First-principles data

compound; case; functional; remark; adsorption energy (negative if bound) [eV]
AlMe2Cl adsorbed on amorphous SiO2 with 2.1 OSiMe3 and 2.1 OH per nm²; coverage 0.69 per nm², intact; RPA@PBEsol//r²SCAN+rVV10; "not checked against measurements; distant slab atoms move, so it may depend on the cell's size; one small patch, and a learned potential made the glass; counts from the monomer, though the vapour can be largely dimers; the surface is metastable, as it has a lower form"; -1.16